Computed values

W solute at the Σ13 (510)/[001] symmetrical tilt grain boundary of bcc Mo, on a Mo site at a distance of 1.6 Å from the grain boundary plane, 1 solute atom per 0.76 nm² of boundary
functional: r2SCAN
remark: this method missed its lab check
segregation energy from a substitutional site in bulk Mo (negative if bound): 0.03 eV